Simulation summary

AlAuBeO3 (R3m, #160); r²SCAN; magnetic moment 0.00 μB per atom
MnWP2 (P6_3/mmc, #194); r²SCAN; magnetic moment 0.00 μB per atom
ScBeSi2 (I4/mmm); GGA-PBEsol; magnetic moment 0.00 μB per atom
AgAsOF4 (I-4, #82); r²SCAN+rVV10; magnetic moment 0.00 μB per atom
Mg2Sr2Sb3As (P4mm, #99); r²SCAN; magnetic moment 0.00 μB per atom
Al2Y3Si4 (P-6m2, #187); r²SCAN; magnetic moment 0.00 μB per atom
Ru2LuGe2 (I4/mmm, #139); r²SCAN; magnetic moment 0.00 μB per atom
GaZnCs3O4 (P2_12_12_1, #19); r²SCAN; magnetic moment 0.00 μB per atom
ZnLi2SiTe4 (I-42m, #121); HSE; magnetic moment 0.00 μB per atom
MgPd6BBi (P4/nmm, #129); r²SCAN; magnetic moment 0.00 μB per atom
Pt2CdGa (P4/mmm); r²SCAN; magnetic moment 0.00 μB per atom
Pt4PaTh2 (I-42d, #122); r²SCAN; magnetic moment 0.00 μB per atom
Ga3InLu2O9 (P6_3cm, #185); r²SCAN; magnetic moment 0.00 μB per atom
BaGe3 (P63/mmc); r²SCAN+rVV10; magnetic moment 0.00 μB per atom
As2Te2IBr (P3m1); r²SCAN+rVV10; magnetic moment 0.00 μB per atom
Ga2TeSe2 (Cc, #9); r²SCAN; magnetic moment 0.00 μB per atom
hypochlorous acid (Cmc2_1, #36); r²SCAN+rVV10; magnetic moment 0.00 μB per atom
Pt2CaB2 (C2/m, #12); GGA-PBEsol; magnetic moment 0.00 μB per atom
BiRhTe (P213); rev-vdW-DF2; magnetic moment 0.00 μB per atom
PbCdAu (F-43m, #216); r²SCAN; magnetic moment 0.00 μB per atom
alpha″-Fe8N; r²SCAN; magnetic moment 2.34 μB per atom; vs lab value: saturation moment per atom = 2.58 μB (α'', body-centred tetragonal, per Fe atom)
selenium(II) chloride (P4_12_12, #92); r²SCAN+D4; magnetic moment 0.00 μB per atom
CsHg(CO3)F (P-6); r²SCAN; magnetic moment 0.00 μB per atom
MgNaP (P-62m, #189); r²SCAN; magnetic moment 0.00 μB per atom
Rb3Zn2As3 (Amm2); r²SCAN; magnetic moment 0.00 μB per atom
InAuS2 (R-3m, #166); r²SCAN; magnetic moment 0.00 μB per atom
claudetite I (arsenious oxide); r²SCAN+D4; magnetic moment 0.00 μB per atom
In4Li3Ge4 (P-43m, #215); r²SCAN; magnetic moment 0.00 μB per atom
sodium aluminum iodide (I-4, #82); r²SCAN+rVV10; magnetic moment 0.00 μB per atom
LaB2C6 (P6/mmm, #191); r²SCAN; magnetic moment 0.00 μB per atom
PdLi2Cl6 (P-31m, #162); r²SCAN+rVV10; magnetic moment 0.00 μB per atom
LiAg2GaF6 (Fm-3m); r²SCAN; magnetic moment 0.00 μB per atom